Computed values

According to r2SCAN+rVV10, a loss peak (mostly the Si-H stretch of SiH3 bonded to O; the higher in wavenumber of 2 such) in the infrared difference spectrum (after less before, reacting groups only, field normal to the surface, 20 cm-1 line width) of the step O-H* + O-SiH3* → (O)2SiH2* + H2 (earlier: SiH3(NiPr2) binds at O-H and loses NiPr2 as HNiPr2) on amorphous InGaZnO4 with a surface OH density of 6.9 nm⁻² (slab model with a cell area of 1.2 nm²) (remark: such values missed their lab check in r2SCAN+rVV10; one small patch, and a learned potential made the glass; the product may have lower forms) has a harmonic wavenumber of 2234 cm-1.

According to BEEF-vdW on rev-vdW-DF2 geometries, an ordered monolayer of the amine C18H39N (R-NH2 → RNH2*, R = octadecyl) on bare Ru(0001) (5.29 molecules per nm², 1 per cell) (remark: not checked against measurements) has a reaction energy per molecule (from the uncoated surface and the gas, negative if favourable) of -1.97 eV and a work function of the uncoated surface of 5.23 eV.

At the PBEsol on r2SCAN geometries level, Ti-site Ru in amorphous Ti42Si8N50 (sample mean, one value per site) (remark: not checked against measurements; a learned potential made the glass; some hops don't start from their lowest state; some hops differ from the host atom's; sites were chosen for an easy hop of the host's atom) shows a binding energy to a neighbouring Ti vacancy (positive if they attract) of 0.10 eV.

According to DD-PBE0 on HSE06 geometries, a Sc atom occupying a Hf lattice site next to a Sc atom occupying a Hf lattice site in baddeleyite-type hafnium oxide (q = -1, S = 1/2, approximately C1 symmetry) (remark: this charge is never the stable one) has a net spin on all the Hf atoms of -0.01 electrons, a net spin on all the O atoms of 1.03 electrons and a net spin on all the Sc atoms of -0.02 electrons.

According to RPBE//rev-vdW-DF2, the reaction Mo(CH2CHCH2)Cp(CO)2* + O* → Mo(cyclo[CCHCHCHCH])(CH2CHCH2)(CO)2* + OH* on Mo(110) precovered with 9.1 O per nm² (1.75 nm² cell) (remark: the clean surface's cell may differ in width) has an energy of the transition state less that on the clean surface, both relative to the gas of 3.17 eV.

According to DFT (r2SCAN), P42/nmc-phase Hf0.5Zr0.5O2 whose cation sites are 3.12% Ba and whose O sites are 1.56% vacant, the vacancies compensating the dopant (coherent with the (001) plane of the polar phase at -1% biaxial strain, in its own most stable orientation, one SQS supercell (Zr16Hf15BaO63)) (remark: the same calculation in r2SCAN+rVV10 missed its lab check; the tetragonal cell is distorted, and is tetragonal only on average) has an energy relative to the polar Pca21 film of 54.1 meV per formula unit.

According to HSE06 at r2SCAN's lattice, P on Si's site next to a vacancy of Zr in ZrSiO4 (space group I41/amd) (charge -1, C1 symmetry) has a mean distance from P to 2 O neighbours (for the defect's P) of 1.506 Å and a bond length O-O (at the defect) of 1.447 Å.

At the transition-state theory on RPBE//r2SCAN+rVV10 level, the reaction GeH3SiH3(g) + H* → GeH3* + SiH4(g) (exchange with a surface group; the molecule's Ge atom gives one of its own H atoms to the leaving group, and takes the surface's) at a surface Ge atom next to Si on hydrogen-terminated Si(001)-2×1 surface (computational cell spanning 2.36 nm^2) (remark: not checked against measurements) shows a log10 of the rate of crossing the barrier in s⁻¹ (from the gas at 1 Torr, per free site, 400 °C) of -11.2, a log10 of the rate of crossing the barrier in s⁻¹ (from the gas at 1 Torr, per free site, 600 °C) of -7.9, a log10 of the rate of crossing the barrier in s⁻¹ (from the gas at 1 Torr, per free site, 800 °C) of -5.8 and a log10 of the rate of crossing the barrier in s⁻¹ (from the gas at 1 Torr, per free site, 1000 °C) of -4.3.

At the DFT (r2SCAN) level, an In atom (bonded to 5 O; 3.56 Å from the defect) at an O vacancy holding one H (charge -1; as H on metal; the missing O was bonded to 1 In and 3 Zn; nearest metals Zn at 1.3 Å, In at 2.0 Å, Zn at 2.1 Å, Zn at 2.3 Å and Zn at 3.1 Å) in amorphous In-Zn oxide (In:Zn = 1:3) (remark: not checked against measurements; a learned potential made the glass; it may ionize in a larger cell; metals trap two of the electrons, and in HSE06 such forms are almost never as stable as charge +1; without the cell's charged background, about 0.2 eV higher per unit of positive charge; with the core hole its sign may differ) shows an initial-state In 1s binding-energy shift (relative to its element's mean in the defect-free film) of -0.04 eV and an initial-state In 1s binding-energy shift (relative to the same atom without the defect) of 0.07 eV.

At the PBEsol on HSE06 geometries level, a Fe atom occupying a La lattice site in hexagonal lanthanum oxide (charge +1, spin 3, about Cs symmetry, nucleus: La with 7 O at 2.32 to 2.73 Å, 3.38 Å from the atom with the most spin, mean of 2 alike) (remark: hardly checked against measurements for such a metal; not a gapped ground state in this method; the isotropic part lacks core polarization) shows an isotropic ¹³⁹La hyperfine coupling a of 5.47 MHz and an axial ¹³⁹La hyperfine coupling b (A∥ = a + 2b) of 1.13 MHz.

According to PBEsol on r2SCAN geometries, vacancy-mediated Os diffusion in titanium disilicide (TiSi2) (space group No. 70) (replacing titanium, with a titanium-site vacancy as its partner, axes labelled in order of increasing length a, b, c) (remark: the same calculation in r2SCAN missed its lab check) has an activation energy of diffusion at a fixed vacancy concentration of 4.25 eV.

According to LAK ΔSCF on r2SCAN geometries, a Ga atom (with a share of the trapped electrons; neighbours O at 1.86, 1.93 and 2.12 Å; nearest metal In at 2.74 Å; 1.73 Å from the defect) at an O vacancy holding one H (charge -1; as H on metal; the missing O was bonded to 1 In and 2 Ga; nearest metals Ga at 1.7 Å, Ga at 1.9 Å, In at 2.2 Å, In at 3.2 Å and Ga at 3.5 Å) in In-Ga-O in the amorphous phase (In:Ga at. ratio 1:2) (remark: not checked against measurements; a learned potential made the glass; the structure isn't a minimum in HSE06; metals trap two of the electrons, and in HSE06 such forms are almost never as stable as charge +1; without the cell's charged background, about 0.2 eV higher per unit of positive charge) has a core-level Ga 2p binding-energy shift (relative to its element's mean in the defect-free film) of -0.27 eV.